{"compound": "Nb2Cu", "system": "(101) film, about 8 Å thick, with Ni for the outermost Cu", "method": "r2SCAN meta-GGA", "work function [eV]": 4.2}
{"compound": "Ni5In3Sn2", "space_group": "Cmcm", "system": "(010) surface, 12.7 Å film", "method": "DFT (PBEsol)", "work function [eV]": 4.6}
{"compound": "rhombohedral Y2PTe", "space_group": "R-3m, #166", "system": "(11-20) surface, film thickness 8.1 Å", "method": "DFT (PBEsol)", "work function [eV]": 3.4}
{"compound": "RhPdAs", "system": "(10-10) film, ~11 Å thick, indexed on the ordered crystal's axes, outermost Pd replaced by Pt", "method": "HISS", "work function [eV]": 5.1}
{"compound": "VSe2", "system": "sheet", "method": "DFT-LDA", "work function [eV]": 5.6}
{"compound": "tetragonal LaTa2Fe3", "space_group": "P4/mmm, #123", "system": "(101) surface, film thickness 11.6 Å", "method": "HSE06 hybrid DFT", "work function [eV]": 3.4}
{"compound": "orthorhombic Ti3VC3", "space_group": "Cmcm, #63", "system": "(001) surface, film thickness 4.3 Å", "method": "DFT (PBEsol)", "work function [eV]": 4.1}
{"compound": "WRh5", "space_group": "P-62m", "system": "(10-10) surface, 12.2 Å film", "method": "DFT (PBEsol)", "work function [eV]": 4.6}
{"compound": "trigonal Sr2RhGa6", "space_group": "P-3m1, #164", "system": "(10-10) surface, film thickness 15.6 Å", "method": "r2SCAN meta-GGA", "work function [eV]": 2.6}
{"compound": "AuCu", "space_group": "I41/amd", "system": "(101) surface, 10.3 Å film", "method": "DFT (PBEsol)", "work function [eV]": 4.8}
{"compound": "orthorhombic CaAuZn2", "space_group": "Cmcm, #63", "system": "(010) surface, film thickness 9.9 Å", "method": "r2SCAN+SOC", "work function [eV]": 2.8}
{"compound": "Ca4S3", "space_group": "R-3m", "system": "(10-11) surface, 10.2 Å film", "method": "HSEsol", "remark": "doubtful", "work function [eV]": 3.8}
{"compound": "rhombohedral Co3PtPd", "space_group": "R3m, #160", "system": "(11-20) surface, film thickness 7.9 Å", "method": "DFT-LDA", "work function [eV]": 4.8}
{"compound": "orthorhombic ScZr2In3", "space_group": "Cmmm, #65", "system": "(100) surface, film thickness 4.4 Å", "method": "r2SCAN meta-GGA", "work function [eV]": 3.8}
{"compound": "monoclinic FePt3Ga", "space_group": "C2/c, #15", "system": "(100) surface, film thickness 4.4 Å", "method": "HSE06 hybrid DFT", "work function [eV]": 5.0}
{"compound": "Sr2PtZn", "space_group": "P21/m", "system": "(010) surface, 6.6 Å film", "method": "HSE06 hybrid DFT", "work function [eV]": 2.8}
{"compound": "trigonal NiCuSb2", "space_group": "P-3m1, #164", "system": "(11-20) surface, film thickness 6.1 Å", "method": "DFT (PBEsol)", "work function [eV]": 4.7}
{"compound": "tetragonal Ti2Ge", "space_group": "P4/nmm, #129", "system": "(100) surface, film thickness 11.0 Å", "method": "HSE06 hybrid DFT", "work function [eV]": 3.8}
{"compound": "Sc4ZnC2Bi", "space_group": "P-6m2", "system": "(11-20) surface, 6.7 Å film", "method": "DFT (PBEsol)", "work function [eV]": 3.0}
{"compound": "ZrIr6Al5", "space_group": "Cmmm", "system": "(010) surface, 18.8 Å film", "method": "SCAN+rVV10", "work function [eV]": 5.2}
{"compound": "orthorhombic Ga5Ge", "space_group": "Cmmm, #65", "system": "(100) surface, film thickness 11.7 Å", "method": "HSE06 hybrid DFT", "work function [eV]": 4.2}
{"compound": "Hf6Sn2Ge", "system": "(10-10) film, ~13 Å thick, indexed on the ordered crystal's axes, outermost Sn replaced by Pb", "method": "DFT (PBEsol)", "work function [eV]": 4.0}
{"compound": "Mg2Zr2Ti", "space_group": "I4/mmm", "system": "(110) surface, 8.5 Å film", "method": "r2SCAN meta-GGA", "work function [eV]": 3.6}
{"compound": "tetragonal TaNb4Si3", "space_group": "I4/mcm, #140", "system": "(101) surface, film thickness 9.0 Å", "method": "HSEsol", "work function [eV]": 4.0}
{"compound": "rhombohedral Pt2Au3", "space_group": "R-3m, #166", "system": "(10-11) surface, film thickness 4.9 Å", "method": "HSE06 hybrid DFT", "remark": "doubtful", "work function [eV]": 5.9}
{"compound": "rutile CrO2", "space_group": "P42/mnm, #136", "system": "(100) surface, film thickness 4.4 Å", "method": "vdW-DF-cx", "work function [eV]": 5.8}
{"compound": "orthorhombic Ti3Se", "space_group": "Cmcm, #63", "system": "(010) surface, film thickness 4.7 Å", "method": "r2SCAN meta-GGA", "work function [eV]": 3.8}
{"compound": "tetragonal UNCl", "space_group": "P4/nmm, #129", "system": "(100) surface, film thickness 7.6 Å", "method": "DFT (PBEsol)", "remark": "doubtful", "work function [eV]": 3.2}
{"compound": "Co5InAl4", "space_group": "P4/mmm", "system": "(110) surface, 4.0 Å film", "method": "PBEsol+SOC", "work function [eV]": 4.5}
{"compound": "tetragonal Ir2CoZn", "space_group": "P4mm, #99", "system": "(110) surface, film thickness 7.6 Å", "method": "HSEsol", "remark": "doubtful", "work function [eV]": 5.0}
{"compound": "Ti5Ru3", "space_group": "P4/mmm", "system": "(110) surface, 10.8 Å film", "method": "SOGGA", "work function [eV]": 4.3}
{"compound": "hexagonal Ca3Bi2Sb", "space_group": "P63/mcm, #193", "system": "(10-10) surface, film thickness 7.2 Å", "method": "r2SCAN meta-GGA", "remark": "doubtful", "work function [eV]": 3.6}